DFT results

At the MACE-MPA-0 (machine-learned potential) level, the lanthanum cadmium silicide La2CdSi (Fm-3m, No. 225) shows an isotropic shear modulus μ (Hill approximation) of 11.43 GPa, a VRH Young's modulus of 31.75 GPa, an elastic stiffness c11 of 53.50 GPa, an elastic stiffness c12 of 44.46 GPa, an elastic stiffness c44 of 20.87 GPa and a Hill-averaged Poisson ratio of 0.389. At the DFT-PBEsol level, Na3ScO3 (Pm-3m) shows an isotropic shear modulus μ (Hill approximation) of 65.23 GPa, a VRH Young's modulus of 160.4 GPa, an elastic stiffness c11 of 204.7 GPa, an elastic stiffness c12 of 45.68 GPa and an elastic stiffness c44 of 57.12 GPa. According to PET-OMAD-S (machine-learned potential), ordered Cs0.2Rb0.8I0.4Cl0.6 (Immm, No. 71) has an isotropic shear modulus μ (Hill approximation) of 6.00 GPa, a VRH Young's modulus of 15.44 GPa, a frequency of the highest optical mode at Γ in the computed cell of 133.0 cm⁻¹, a CsRb4I5–CsRb4Cl5 mixing energy (Immm endmembers as reference) of 26.05 meV atom⁻¹, a Hill-averaged Poisson ratio of 0.286 and an aggregate compressional wave velocity V_P of 2.451 km s⁻¹. According to DFT-PBEsol, ordered GeS0.75Te0.25 (C2/m, No. 12) has an isotropic shear modulus μ (Hill approximation) of 44.03 GPa, a VRH Young's modulus of 108.1 GPa, a Hill-averaged Poisson ratio of 0.228, an aggregate compressional wave velocity V_P of 4.914 km s⁻¹, a transverse elastic wave velocity in the polycrystal of 2.917 km s⁻¹ and a Debye characteristic temperature from elastic data of 350.6 K. According to PET-OMAD-S (machine-learned potential), the gallium aluminum selenide GaAlSe3 (R32, No. 155) has an isotropic shear modulus μ (Hill approximation) of 29.17 GPa, a VRH Young's modulus of 77.51 GPa, an elastic stiffness c11 of 124.5 GPa, an elastic stiffness c12 of 60.40 GPa, an elastic stiffness c13 of 45.58 GPa and an elastic stiffness c33 of 126.3 GPa. According to MACE-MPA-0+D3(BJ) (machine-learned potential), ordered In0.2Ga0.8As0.4Sb0.6 (Imm2, No. 44) has an isotropic shear modulus μ (Hill approximation) of 24.79 GPa, a VRH Young's modulus of 64.48 GPa, a Hill-averaged Poisson ratio of 0.301, a Vickers hardness (empirical model) of 3.743 GPa, an aggregate compressional wave velocity V_P of 3.975 km s⁻¹ and a transverse elastic wave velocity in the polycrystal of 2.122 km s⁻¹. At the PET-OMAD-S (machine-learned potential) level, ScIn2AlN4 (P2/m) shows an isotropic shear modulus μ (Hill approximation) of 107.6 GPa, a VRH Young's modulus of 274.2 GPa, a Hill-averaged Poisson ratio of 0.274, an aggregate compressional wave velocity V_P of 7.214 km s⁻¹, a transverse elastic wave velocity in the polycrystal of 4.026 km s⁻¹ and a Debye characteristic temperature from elastic data of 596.8 K. According to PET-OMAD-S+D3(BJ) (machine-learned potential), the hafnium zirconium titanium sulfide HfZrTiS6 (Cm, No. 8) has an isotropic shear modulus μ (Hill approximation) of 34.01 GPa, a VRH Young's modulus of 83.31 GPa and a Hill-averaged Poisson ratio of 0.225. At the SevenNet-l3i5+D3(BJ) (machine-learned potential) level, the lutetium gold oxide LuAuO (P4/nmm, No. 129) shows an isotropic shear modulus μ (Hill approximation) of 22.11 GPa, a VRH Young's modulus of 61.79 GPa, an elastic stiffness c11 of 150.0 GPa, an elastic stiffness c12 of 94.93 GPa, an elastic stiffness c13 of 80.33 GPa and an elastic stiffness c33 of 110.7 GPa. At the DFT-PBEsol level, ordered PbS0.8Te0.2 (R-3m, No. 166) shows an isotropic shear modulus μ (Hill approximation) of 31.36 GPa, a VRH Young's modulus of 79.38 GPa, an elastic stiffness c11 of 96.61 GPa, an elastic stiffness c12 of 29.83 GPa and an elastic stiffness c13 of 43.83 GPa. According to DFT-r2SCAN, ScBr2I (Cmcm, No. 63) has an isotropic shear modulus μ (Hill approximation) of 7.28 GPa, a VRH Young's modulus of 17.94 GPa, a Hill-averaged Poisson ratio of 0.233, an aggregate compressional wave velocity V_P of 2.276 km s⁻¹ and a transverse elastic wave velocity in the polycrystal of 1.343 km s⁻¹. According to DFT (LDA), NbCoCuAl (F-43m) has an isotropic shear modulus μ (Hill approximation) of 58.23 GPa, a VRH Young's modulus of 159.8 GPa, an elastic stiffness c11 of 247.5 GPa, an elastic stiffness c12 of 188.8 GPa, an elastic stiffness c44 of 91.79 GPa and a Hill-averaged Poisson ratio of 0.372.